DFT results

rhombohedral V4WC4P [R-3m] by HSE06 → calculated band gap 0.00 eV
C12H12Br4CuN2 [P-1] by LDA (remark: doubtful: a missing or small moment may come from starting with too little spin, or none) → density of states within about 0.4 eV of the Fermi level 0.088 states/eV per atom
rhombohedral LaRu2FeO6 [R3], +2.4% biaxial strain in the (0001) plane by PBEsol → net moment 0.30 μB/atom
Au3CuIn2 [P3m1], on the lattice of Au3AgIn2 by PBEsol → calculated band gap 0.00 eV